DFT results

Crystal	Case	Theory	Remark	Result
a-InGaZnO (In:Ga:Zn = 2:1:3)	Zn atom (bonded to 4 O; to 5 O without the defect; 2.82 Å from the defect) at interstitial H (charge -1; as a hydroxyl; nearest metals Zn at 2.5 Å, In at 2.7 Å, Zn at 2.7 Å, Zn at 2.8 Å and In at 3.1 Å)	DFT-r2SCAN	such values missed their lab check; a learned potential made the glass; metals trap two of the electrons, and in HSE06 such forms are almost never as stable as charge +1; includes a lasting rearrangement of the glass	electric quadrupole interaction constant C_Q(⁶⁷Zn) -24.0 MHz; η$_{Q}$ 0.42
amorphous Ga-Zn-O with Ga:Zn = 1:1	Zn atom (bonded to 4 O and 1 H; to 4 O without the defect; 2.20 Å from the defect) at interstitial H (charge -1; as H on metal; nearest metals Zn at 1.6 Å, Zn at 2.2 Å, Zn at 2.4 Å, Zn at 2.8 Å and Ga at 2.8 Å)	LAK on r²SCAN geometries	such values missed their lab check; a learned potential made the glass; usually not the lowest form at this charge; includes a lasting rearrangement of the glass	electric quadrupole interaction constant C_Q(⁶⁷Zn) -34.8 MHz
amorphous In-Zn-O with In:Zn = 1:3	Zn atom (neighbours O at 2.01, 2.06, 2.10 and 2.25 Å; H at 1.63 Å; nearest metal Zn at 3.14 Å; 1.63 Å from the defect) at an O vacancy with one H 2.1 Å away (charge -1; as H on metal; the missing O was bonded to 2 In and 2 Zn; the metals nearest to the vacant site are Zn at 1.7 Å, In at 2.0 Å, Zn at 2.3 Å, In at 2.6 Å and Zn at 2.6 Å)	DFT-r2SCAN	such values missed their lab check; a learned potential made the glass; it may ionize in a larger cell; metals trap two of the electrons, and in HSE06 such forms are almost never as stable as charge +1	electric quadrupole interaction constant C_Q(⁶⁷Zn) -24.3 MHz; η$_{Q}$ 0.46
amorphous In-Zn-O with In:Zn = 1:2	Zn atom (bonded to 4 O; 3.27 Å from the defect) at an O vacancy (charge 0; the missing O was bonded to 1 In and 2 Zn; nearest metals Zn at 1.6 Å, Zn at 1.6 Å, In at 1.9 Å, Zn at 3.3 Å and Zn at 3.4 Å)	HSE06 on r²SCAN geometries	such values missed their lab check; a learned potential made the glass	electric quadrupole interaction constant C_Q(⁶⁷Zn) 26.3 MHz
amorphous In-Zn-O with In:Zn = 1:1	Zn atom (bonded to 4 O at 1.89 to 2.05 Å), defect-free, melt-quenched sample 5	DFT-r2SCAN	such values missed their lab check; a learned potential made the glass; the sign means little, as η is near 1	electric quadrupole interaction constant C_Q(⁶⁷Zn) -20.6 MHz; η$_{Q}$ 0.92
amorphous Ga-Zn oxide (Ga:Zn = 1:5)	Zn atom (bonded to 4 O; 2.47 Å from the defect) at interstitial H (charge -1; as a hydroxyl; nearest metals Zn at 2.5 Å, Zn at 2.5 Å, Zn at 2.8 Å, Zn at 2.9 Å and Ga at 3.0 Å)	LAK on r²SCAN geometries	such values missed their lab check; a learned potential made the glass; metals trap two of the electrons, and in HSE06 such forms are almost never as stable as charge +1; includes a lasting rearrangement of the glass	electric quadrupole interaction constant C_Q(⁶⁷Zn) 15.2 MHz
amorphous In-Ga-Zn oxide (In:Ga:Zn = 2:3:1)	Zn atom (bonded to 4 O; 3.18 Å from the defect) at interstitial H (charge -1; as H on metal; nearest metals In at 1.9 Å, In at 2.0 Å, Ga at 2.7 Å, In at 3.1 Å and Zn at 3.2 Å)	HSE06 on r²SCAN geometries	such values missed their lab check; a learned potential made the glass; usually not the lowest form at this charge; includes a lasting rearrangement of the glass	electric quadrupole interaction constant C_Q(⁶⁷Zn) 20.6 MHz
amorphous Ga-Zn-O with Ga:Zn = 1:2	Zn atom (bonded to 5 O; to 4 O without the defect; 3.55 Å from the defect) at an O vacancy (charge +2; the missing O was bonded to 2 Ga and 2 Zn; nearest metals Zn at 2.1 Å, Ga at 2.2 Å, Ga at 2.5 Å, Zn at 2.6 Å and Zn at 3.1 Å)	LAK on r²SCAN geometries	such values missed their lab check; a learned potential made the glass; includes a lasting rearrangement of the glass	electric quadrupole interaction constant C_Q(⁶⁷Zn) 24.2 MHz
amorphous In-Zn-O with In:Zn = 2:1	Zn atom (neighbours O at 1.94, 1.96, 2.06 and 2.10 Å; nearest metal Zn at 2.93 Å; 3.77 Å from the defect) at interstitial H (charge +1; as a hydroxyl; nearest metals Zn at 2.4 Å, In at 2.5 Å, Zn at 2.5 Å, In at 2.9 Å and Zn at 3.1 Å)	DFT-r2SCAN	such values missed their lab check; a learned potential made the glass	electric quadrupole interaction constant C_Q(⁶⁷Zn) 33.4 MHz; η$_{Q}$ 0.52
amorphous phase of InGaZnO$_{4}$ (3 K/ps quench)	Zn atom (bonded to 4 O; 3.40 Å from the defect) at an O vacancy with one H 2.1 Å away (charge -1; as H on metal; the missing O was bonded to 2 In, 1 Ga and 1 Zn; the metals nearest to the vacant site are In at 1.3 Å, In at 2.1 Å, Ga at 2.3 Å, Zn at 2.7 Å and Ga at 3.4 Å)	DFT-r2SCAN	such values missed their lab check; a learned potential made the glass; metals trap two of the electrons, and in HSE06 such forms are almost never as stable as charge +1	electric quadrupole interaction constant C_Q(⁶⁷Zn) 21.9 MHz; η$_{Q}$ 0.65
a-InGaZnO (In:Ga:Zn = 1:1:4)	Zn atom (bonded to 4 O at 1.91 to 2.09 Å) (the lower in coupling of 2 such), defect-free, melt-quenched sample 6	DFT-r2SCAN	such values missed their lab check; a learned potential made the glass	electric quadrupole interaction constant C_Q(⁶⁷Zn) 22.8 MHz; η$_{Q}$ 0.21
amorphous In-Zn-O with In:Zn = 1:5	Zn atom (bonded to 4 O at 1.96 to 2.01 Å), defect-free, melt-quenched sample 6	DFT-r2SCAN	such values missed their lab check; a learned potential made the glass	electric quadrupole interaction constant C_Q(⁶⁷Zn) 14.2 MHz; η$_{Q}$ 0.52